{"formula": "AlBN₂", "sg": "#115", "case": "(110) plane strained biaxially by +2%, remaining dimensions unchanged", "xc": "optB88-vdW", "computed E_gap [eV]": 3.23}
{"formula": "Li₂ZrN₂", "sg": "#164", "case": "[112̄0] axis strained uniaxially by +2%", "xc": "GGA-PBEsol", "volume per atom [A^3/atom]": 10.1}